DFT results

| compound | symmetry | system | theory | remark | result |
|---|---|---|---|---|---|
| cobalt | P6_3/mmc | B atoms dispersed at random in the lattice interstices, concentration of 6.2 per 100 lattice sites, magnetic moments initialized parallel | DFT-PBEsol | many defects may have changed form on relaxing; not fully relaxed | rough share of the projected density of states at the Fermi level (on Co) 100 %; rough share of the projected density of states at the Fermi level (on B) 0.0 % |
| gas-phase dissociation Mo(acac)3⁺ → Mo(acac)2⁺ + acac | - | acac: acetylacetonato | ωB97M-V//ωB97X-D3(BJ) | not checked against measurements | dissociation energy at 0 K 4.25 eV |
| clean hexagonal La2O3(0001) | - | ordered monolayer of the thiol C6H6S (R-SH → RS* + H*, R = phenyl, H* on a surface anion), surface density 3.74 molecules per nm², 2 in each cell | BEEF-vdW on rev-vdW-DF2 geometries | this kind of calculation missed its lab check; such changes were mostly too negative; includes a rearrangement of the surface | change in work function on coating (the step in the vacuum level, with no band bending) 0.26 eV |
| H-covered 3C-SiC(001)-2×1 | - | neutral N atom on Si's site, 1.52 nm² cell | rev-vdW-DF2//r2SCAN+rVV10 | r2SCAN+rVV10 missed its lab check; the dopant has lost some of that site's bonds | segregation energy from the ninth atomic layer to the top atomic layer, with that site's H gone to the gas as ½ H2 (negative if favourable) -3.63 eV |
| an extra Br atom in amorphous WSi2 | - | in one cell, at the most stable site, with nearby atoms W 2.50, W 2.57, Si 2.77 Å away, without zero-point energy | DFT-r2SCAN | not checked against measurements; the glass itself settled at a site, which makes this unsure; a site's energy may be too low, if the glass itself settled; a most stable site has a host atom moved to another place, and a lower one may have been missed; a learned potential made the glass | solution energy at the most stable site (per atom, from Br2 gas) 1.83 eV |
| the product complex of the gas-phase abstraction W(CH3)6 + NH2 → W(CH2)(CH3)5 + NH3 | - | doublet | ωB97X-D3(BJ) | - | C-H distance (bond that the reaction breaks) 3.58 Å; C-H Mayer bond order (bond that the reaction breaks) 0.00; N-H distance (bond that the reaction forms) 1.01 Å; N-H Mayer bond order (bond that the reaction forms) 0.96 |
| the gas-phase ligand exchange ZrH2F2 + AlH3 → ZrH3F + AlH2F | - | - | collision-limit rate theory on PBE0-D3(BJ)//ωB97X-D3(BJ) | not checked against measurements; no saddle was found, and the real rate may be far lower; the pair may be trapped as a complex | log10 of an upper bound on the rate constant in cm³ molecule⁻¹ s⁻¹ (100 °C, high-pressure limit) -16.9; log10 of an upper bound on the rate constant in cm³ molecule⁻¹ s⁻¹ (200 °C, high-pressure limit) -15.2; log10 of an upper bound on the rate constant in cm³ molecule⁻¹ s⁻¹ (300 °C, high-pressure limit) -14.1; log10 of an upper bound on the rate constant in cm³ molecule⁻¹ s⁻¹ (400 °C, high-pressure limit) -13.3 |
| interfacial Si dangling bond (O₂Si back-bonds) at the Si(111)/SiO2 interface | - | 1.4 Å into the amorphous SiO2 from interface 1, total charge 0, reaction: Si• + HCl → Si-Cl + H | r2SCAN+rVV10 | one path at one site in one model; the released atom ends up bonded, not free; more than one step, with one saddle converged; not checked against measurements | energy of the transition state relative to the neutral dangling bond alone and HCl in the gas 0.17 eV |
| wurtzite AlN | P63mc | Ti on Al's site next to Zr on Al's site, charge 0, spin 1, about Cs symmetry, nucleus: Ti with 4 N at 1.99 to 2.10 Å, part of the defect and with the most spin | r2SCAN on HSE06 geometries | transition-metal guests' couplings missed their lab check; the ground state is unsure; much of the isotropic part may be the PAW potential's error; the orbital term is left out, and may be large; in a test radical the isotropic part was over 25% off the all-electron value | isotropic ⁴⁷Ti hyperfine coupling a 6.54 MHz |
| Ta3N5 | Cmcm | Ir on Ta's site, on the 8f site with 6 N neighbours at a mean 2.09 Å | DFT-HSE06 | spin-orbit coupling matters here, and is left out; less sure for a partly filled d or f shell | transition level above valence band (+2/0) 0.97 eV; transition level below conduction band (+2/0) 1.31 eV; transition level above valence band (0/-1) 1.01 eV; transition level below conduction band (0/-1) 1.27 eV; transition level above valence band (-1/-2) 1.58 eV; transition level below conduction band (-1/-2) 0.69 eV |
| clean Si(111)-(2×2) adatom–rest-atom surface | - | surface Si atom (bonded to 3 Si, and to F of the adsorbate; 0.3 Å above the adsorbate-free surface's top heavy atom) beside reacted HF (split into F (on Si) and H (on Si)), adsorbed at an areal density of 0.65/nm² | r2SCAN on r2SCAN+rVV10 geometries | the real surface's full reconstruction is left out; other products may be lower | Bader charge of Si (ground state) 0.91 e; Bader charge of Si (with the core hole, counting its charge) 0.26 e |
| bare β-Ga2O3(010) | - | ordered monolayer of the sulfonic acid C6H6O3S (R-SO3H → RSO3* + H*, R = phenyl, H* on a surface anion), 1.46 molecules per nm², 1 per cell | r2SCAN+rVV10 on rev-vdW-DF2 geometries | this kind of calculation missed its lab check; such changes were mostly too negative | change in work function on coating (the step in the vacuum level, with no band bending) -0.74 eV |
| hafnia | Pca2_1 | nearest-neighbor C_O–Si_Hf pair, charge +1, spin 1/2, on the O site with 4 Hf at a mean 2.18 Å, about C1 symmetry, nucleus: Hf with 6 O at 1.99 to 2.28 Å and 1 C at 2.35 Å, 2.35 Å from the atom with the most spin | r2SCAN on HSE06 geometries | the electron may be partly the host's own | net spin on the atom (in its Voronoi cell) -0.004 electrons |
| hydroxylated wurtzite ZnO(0001) bearing 5.6 bridging OH groups per nm² | - | reaction O-H* + SiCl4 → O-SiCl3* + HCl (first ligand exchange), A_cell = 1.08 nm² | r2SCAN+rVV10 | not checked against measurements; other bonds change too; the polar slab has an unscreened field | reaction energy (from the separated reactants to the separated products) -1.11 eV |
| cubic calcium fluoride | - | La_Ca center, N↑ − N↓ equivalent to 0 μB at q = -1 and 1 μB at q = -2 | DFT-HSE06 | a lower electronic state was found; such values missed their lab check | relaxation energy (charge -1, from the geometry of charge -2) 1.15 eV; Huang Rhys factor (charge -1, from the geometry of charge -2) 25; effective phonon energy (charge -1, along the -1/-2 configuration coordinate) 38 meV; relaxation energy (charge -2, from the geometry of charge -1) 1.11 eV; Huang Rhys factor (charge -2, from the geometry of charge -1) 24; effective phonon energy (charge -2, along the -1/-2 configuration coordinate) 38 meV |
| hydroxylated α-Al2O3(0001), with 15.3 bridging OH per nm² | - | reaction O-H* + Ni(iPr-amd)2 → O-Ni(iPr-amd)* + HiPr-amd (first ligand exchange; iPr-amd = N,N'-diisopropylacetamidinato), 1.37 nm² cell | ωB97M-V//r2SCAN+rVV10 | not checked against measurements | adsorption energy before reaction (negative if bound) -1.51 eV; reaction energy (from the separated reactants to the separated products) -0.27 eV; reaction energy (from the separated reactants to the separated products, at the best site found) -0.84 eV; reaction energy (from the separated reactants to the adsorbed products, before desorption) -1.62 eV; desorption energy of the gaseous product 1.35 eV |
| organosilicate glass (SiCOH) with 25% of its bridges as Si-CH2-Si (Si32C16O48H32 model) | - | reaction Si-C + CH3OH → Si-OCH3 + H-C of one molecule with one Si-C bond, for one representative 1.86 Å Si–C bond, attacked Si coordinated by 2 O and 2 C, leaving C by 2 H and 2 Si, at 108°, 110° and 118° to the breaking bond | transition-state theory on r2SCAN+rVV10 | not checked against measurements; the glass is a bond-switching model; may be several orders of magnitude too high; no tunnelling or back reaction | log10 of the rate constant in s⁻¹ (once the molecule is beside the bond, 25 °C) -26.5; log10 of the rate per bond in s⁻¹ (in equilibrium with the gas at 1 bar, 25 °C) -26.5 |
| zinc-blende InP | F-43m | Be on In's site next to Si on In's site, charge 0, atom: P with 1 Si at 2.31 Å, 1 Be at 2.37 Å and 2 In at 2.62 Å, 2.3 Å from the defect | HSE06 ΔSCF on r2SCAN geometries | such values missed their lab check, which had only other elements; one k-point can split like atoms by about 0.3 eV | core-level P 2p binding-energy shift (relative to the perfect crystal) 0.34 eV |
| α-cristobalite SiO2(101) with 4.9 single silanols per nm² | - | reaction In-O-H* + ZrCl4 → In-O-ZrCl3* + HCl (next cycle's ligand exchange; following O-H* + InMe3 → O-InMe2* + CH4 and then O-InMe2* + H2O → O-InMe(OH)* + CH4 and then O-InMe(OH)* + H2O → O-In(OH)2* + CH4; the grafted In is bonded to one O and one OH of the surface), 1.63 nm² cell | rev-vdW-DF2//r2SCAN+rVV10 | not checked against measurements; the starting surface has a lower form | adsorption energy before reaction (negative if bound) -1.79 eV; reaction energy (from the separated reactants to the separated products) -0.42 eV; reaction energy (from the separated reactants to the separated products, at the best site found) -0.54 eV; reaction energy (from the separated reactants to the adsorbed products, before desorption) -0.69 eV; desorption energy of the gaseous product 0.28 eV |
| aluminum | Fm-3m | Sb impurity | PBEsol on r2SCAN geometries | the same calculation in r2SCAN missed its lab check on differences between solutes | equilibrium activation energy of diffusion by vacancies, from its most stable site 1.03 eV |
| monoclinic ZrO2 | P21/c | Be on Zr's site, net spin 1 μB at charge -1 and 0 μB at charge -2 | DFT-HSE06 | it has rearranged away from the named sites; one charge is never the lowest (negative U); the host also self-traps holes; from an extrapolated curve; such barriers missed their lab check, and real ones can be far lower | classical capture barrier from the configuration-coordinate curves (hole capture at charge -2) 0.01 eV; Marcus capture barrier (hole capture at charge -2) 0.03 eV |
| Ru(0001), with a quarter layer of O in hcp hollows (2×2) | - | recoil ejection of O from the surface, outward normal impulse on an outermost oxygen atom bound to the surface via 3 ruthenium neighbors, recoil energy 6.322 eV, one trajectory in a 1.01 nm² simulation cell at 0 K | r2SCAN molecular dynamics | - | magnetic moment within the O's atomic spheres (at 6.41 fs) 0.00 μB; magnetic moment within the O's atomic spheres (at 14.41 fs) 0.00 μB; magnetic moment within the O's atomic spheres (at 26.23 fs) 1.19 μB; magnetic moment within the O's atomic spheres (at 39.73 fs) 1.34 μB; magnetic moment within the O's atomic spheres (at 60.73 fs) 1.44 μB |
| adsorbate-free rutile-type SnO2(110) | - | ordered monolayer of the carboxylic acid C13H10O2 (R-COOH → RCOO* + H*, R = biphenyl-4-yl, H* on a surface anion), surface density 3.11 molecules per nm², 2 in each cell | rev-vdW-DF2 | this kind of calculation missed its lab check; sensitive to the slab's thickness; such tilts were far too large | mean tilt of the tails from the surface normal 42 degrees |
| Si3Ge (P-4m2) with N on 1.04% of the Si sites (3.8×10²⁰ cm⁻³) | - | ordered alloy, periodic array of neutral dopants, site beside 4 Si, at the undoped r2SCAN lattice, site symmetry m, no spin-orbit coupling | TASK on r2SCAN geometries | not checked against measurements; another form is close in energy, and other methods may prefer it; one dopant per cell can't show mixed charge states | number of free carriers per dopant in the host's bands 0.00 |